Simulation summary

Calculations on BaAu2 [P6/mmm] with OFR2 yield a calculated band gap of 0.00 eV. Calculations on BaCu3O4 [Pm-3n] with LDA yield a calculated band gap of 0.00 eV. With r2SCAN, we obtain for Co3AgAl3 [I4mm] a calculated band gap of 0.00 eV. Calculations on La2SiO2 [I4/mmm] with HSE06 yield a calculated band gap of 0.00 eV. Calculations on C17H10FN3O2 [P-1] (pressurized to 3 GPa) with GW (G0W0 from r2SCAN) yield a calculated band gap of 3.81 eV. Calculations on Ti7Te [Fm-3m] (pressurized to 12 GPa) with BEEF-vdW yield a calculated band gap of 0.00 eV. In the lab, unstrained YPt2B2C (LuNi2B2C type, I4/mmm) shows a band gap of 0 eV (a metal, no gap). Calculations on YPt2B2C [I4/mmm] (uniaxial strain ∥ [001]: -2%) with HSE06 yield a calculated band gap of 0.00 eV. Calculations on C12H10Br2ZnN2O4 [P-1] with HSE06+D3 yield a calculated band gap of 3.01 eV. With HSE12s, we obtain for Co4NiPt4Cu [Cm] (pressurized to 3 GPa) a calculated band gap of 0.00 eV. In the lab, BaTiO3 (P4mm) shows a band gap of 3.1 eV (bulk). With r2SCAN, we obtain for tetragonal BaTiO3 [P4mm] a calculated band gap of 2.23 eV. Calculations on ReTe2Cl12 [P-1] with GW (G0W0 from r2SCAN) yield a calculated band gap of 2.60 eV. With HSE06, we obtain for Mn3Al2B2 [Cmmm] (AFM, alternating (100) planes) a calculated band gap of 0.00 eV. In experiments on unstrained NbN (δ, cubic, Fm-3m), the band gap is 0 eV (a metal, no gap). Calculations on WC-type NbN [P-6m2] (+0.75% shear deformation between [1-100] and [0001]) with PBEsol yield a calculated band gap of 0.00 eV. Calculations on MnN [I4/mmm] ((001)-plane biaxial strain: +1%) with TM yield a calculated band gap of 0.00 eV. With PBEsol, we obtain for Rb2AgP [Cmcm] a calculated band gap of 1.09 eV. Calculations on Ta2PdNiSi4 [Pm] with optB88-vdW yield a calculated band gap of 0.00 eV. Calculations on Sc2CoRh3Sn2 [Fmmm] (+3% [100] uniaxial strain, lateral dimensions fixed) with HSE06 yield a calculated band gap of 0.00 eV. With HSE12s, we obtain for WGe2 [I4/mmm] (+2.4% biaxial strain in the (110) plane, other dimensions held) a calculated band gap of 0.00 eV. With LDA, we obtain for Nb2CrRu [Fm-3m] a calculated band gap of 0.00 eV. With PBEsol, we obtain for Pt2Pd8MgInGe2 [I4/mmm] ((001)-plane biaxial strain: +3.6%) a calculated band gap of 0.00 eV. As measured, HfS2 (P-3m1) has a band gap of 2.0 eV (indirect). With TASK, we obtain for HfS2 [Pca21] a calculated band gap of 1.98 eV. With HSE06, we obtain for La3LuSc2O9 [P3m1] a calculated band gap of 4.46 eV. When CrSi2 (hexagonal) is measured, the band gap is 0.35 eV (indirect, optical measurements). Calculations on CrSi2 [P4/mmm] with HSE06 (remark: not the ground state) yield a calculated band gap of 0.00 eV. Calculations on Mo2PtSe6 [C2/m] with LDA yield a calculated band gap of 0.00 eV.